Calculated properties

Crystal & Symmetry & Method & Remark & Magnetization M [μB/atom] \\
\hline
ordered Ba₀.₅Ca₀.₅Ga₂O₄ & Imm2, no. 44 & DFT-r2SCAN & - & 0.00 \\
Nb4V3C6 & R3 & DFT-r2SCAN & - & 0.00 \\
normal spinel magnesium orthotitanate & - & DFT-r2SCAN & - & 0.00 \\
Cs₄Fe₅Ge₄Si₃O₂₄ & P1̄, no. 2 & r2SCAN+U & the magnetic order is undecided & 0.00 \\
BaZnGeO & P4/nmm, no. 129 & r2SCAN+rVV10 & - & 0.00 \\
La₂RhO₄ & Cmce, no. 64 & DFT-r2SCAN & the magnetic order is undecided & 0.14 \\
Tb₆Pt₄Sn₃ & I4/mcm, no. 140 & DFT-r2SCAN & 4f moments left out & 0.08 \\
Ca3WO6 & P21/c & HSEsol & - & 0.00 \\
YPd₂Ga & P6₃/mmc, no. 194 & DFT-PBEsol & - & 0.00 \\
HoIrSb & P6̄2m, no. 189 & DFT-r2SCAN & 4f moments left out & 0.00 \\
orthorhombic lutetium tungstate & - & DFT-r2SCAN & - & 0.00 \\
LuZnAsO & R3̄m, no. 166 & DFT-HSE06 & - & 0.00 \\
ordered HfGeTe₀.₅Se₀.₅ & P4mm, no. 99 & r2SCAN+rVV10 & - & 0.00 \\
Ca₄SnAs₄ & P2₁, no. 4 & r2SCAN+rVV10 & - & 0.00 \\
PdSiSe3 & Pnnm & r2SCAN+rVV10 & - & 0.00 \\
ScMg₄Rh₄Ga & R3̄m, no. 166 & DFT-r2SCAN & - & 0.00 \\
Y₃BiO₆ & P1̄, no. 2 & DFT-r2SCAN & - & 0.00 \\
SrN₄ & I4₁/amd, no. 141 & r2SCAN+rVV10 & - & 0.00 \\
Nb₇Co₆Au₈Sn₇ & Amm2, no. 38 & r2SCAN+rVV10 & - & 0.00 \\
La₂N₃H₃ & Pnma, no. 62 & DFT-r2SCAN & - & 0.00 \\
RbAgSiTe₃ & C2/m, no. 12 & r2SCAN+rVV10 & - & 0.00 \\
MnW18S35 & P3m1 & r2SCAN+rVV10 & - & 0.00 \\
BN (boron nitride) & R3m, no. 160 & DFT-HSE06 & - & 0.00 \\
CuSeO₄ (copper(II) selenate) & P1̄, no. 2 & r2SCANh & - & 0.00 \\
KSn₂I₄Br & Cmcm, no. 63 & DFT-r2SCAN & - & 0.00 \\
LaTaON₂ (lanthanum tantalum oxynitride) & Pna2₁, no. 33 & DFT-r2SCAN & - & 0.00 \\
Ti3Si & P63/mmc & DFT-r2SCAN & - & 0.00 \\
CoRh2 & P-6m2 & DFT-r2SCAN & - & 0.00 \\
Ni₃PdPt₆B & Cmcm, no. 63 & DFT-r2SCAN & - & 0.39 \\
La6PtGa2 & P-62m & DFT-r2SCAN & - & 0.00 \\
UHf₂C₃ & P3̄m1, no. 164 & DFT-r2SCAN & - & 0.00 \\
LaAsO3 & P21/c & DFT-HSE06 & - & 0.00 \\